Calculated properties

rev-vdW-DF2 run on Nb1 W4 Zr1 [F-43m], substitutional Hf on the Zr site (HfZr), 1 in every 4 substituted finished: density of states within about 0.4 eV of the Fermi level = 0.607 states/eV per atom
PBEsol run on lanthanum stannate pyrochlore, substitutional Lu on the La site (LuLa), 1 in every 8 substituted finished: substitution energy = 0.24 eV
r2SCAN run on La2 Pd1 Rh2 [P4/mbm], (100)-oriented surface, slab thickness = 11.0 Å (remark: doubtful: the cells may differ in a second way, such as a distortion that only some of them made, so their differences needn't come from the stated change) finished: surface energy = 1.07 J/m²
r2SCAN run on NiO2F [C2221], (110) surface, 4.0 Å film finished: work function = 5.79 eV
PET-OMat-S (machine-learned potential) run on In1 La3 Sn3 [C2/m] finished: volume = 30.9 Å³ per atom
PBEsol run on chalcopyrite cadmium germanium arsenide, substitutional Sb on the Ge site (SbGe), 1 in every 10 substituted finished: substitution energy = 1.00 eV
TASK run on diamond (carbon), Be on a lattice site (BeC), 1 in every 54 substituted (remark: doubtful: the moment doesn't fit the electron count, so bands are partly filled on this k-mesh) finished: reflectance at 589 nm = 10.84 %, refractive index at 589 nm = 1.011, extinction coefficient at 589 nm = 0.701, refractive index at 193 nm = 2.665, extinction coefficient at 193 nm = 0.137
r2SCAN+D3(BJ) run on Cd1 H3 I3 S1 [P1], free-standing 2D crystal, 4L (remark: doubtful) finished: ionization energy = 4.68 eV
PBEsol run on In5 P2 Sb3 [Immm], (010)-oriented surface, slab thickness = 11.5 Å finished: density of states within about 0.2 eV of the Fermi level = 0.349 states/eV per atom
HSE06 run on As3 Cs2 Mg2 P3 Zn6 [C2] finished: electron effective mass = 0.24 electron masses
r2SCAN run on rubidium metaarsenite [Pbcm], neutral As monovacancy (VAs), supercell of 32 atoms finished: mean outward shift of the defect site's first shell of neighbours = -0.334 Å, largest shift of a host atom = 1.756 Å
HSE06 run on NaSnGaF6 [P312], neutral F interstitial, 27-atom cell, from the pure elements finished: formation energy = -1.15 eV